Calculated properties

compound	symmetry	system	functional	remark	defect formation energy [eV]
Sn₆Cu₃Au₂Co	P3m1, No. 156	point defect V(Sn)× (site 3 of 6), 36-atom cell, from the pure elements	SevenNet-0 (machine-learned potential)	-	0.88
scheelite scandium vanadate	-	point defect Vac(O)×, 24-atom cell, from the pure elements	DFT (PBEsol)	-	4.66
Al₅N₄As	Cm, No. 8	point defect V(Al)× (next to 3 N), 30-atom cell, from the pure elements	DFT (r2SCAN)	-	4.82
In₃Zr₅	P6₃/mcm, No. 193	point defect V(Zr)× (8-fold site), 32-atom cell, Zr-rich	DFT (LDA)	doubtful: it includes the strain energy of another functional's geometry	2.92
La8Si5As	I-4	neutral B interstitial, 28-atom cell, from the pure elements	PET-OMat-S (machine-learned potential)	-	0.66
Ti2Co3Al3	P4mm	neutral Al vacancy (12-fold site), 32-atom cell, from the pure elements	hybrid DFT (HSE06)	doubtful: it includes the strain energy of another functional's geometry	2.17
B31 nickel monosilicide	-	point defect Si(Ni)×, 32-atom cell, Si-rich	DFT (PBEsol)	-	1.59
Y3Sc4AlN8	P2	neutral Y vacancy (site 2 of 3), 32-atom cell, from the pure elements	DFT (PBEsol)	doubtful	8.18
SnAg₇	Fm3̄m, No. 225	point defect V(Sn)×, 32-atom cell, Sn-rich	DFT (PBEsol)	-	1.40
Pt₅Ti₃	P4/mmm, No. 123	point defect V(Pt)× (next to 2 Pt and 8 Ti), 32-atom cell, Pt-rich	rSCAN	doubtful: it includes the strain energy of another functional's geometry	2.48
Zn₅Cd₂S₆Se	R3m, No. 160	point defect V(Zn)× (site 2 of 5), 42-atom cell, from the pure elements	r2SCAN+D3(BJ)	-	4.47
Al3AsSb2	I-4m2	neutral Sb vacancy, 54-atom cell, from the pure elements	DFT (LDA)	doubtful: it includes the strain energy of another functional's geometry	3.56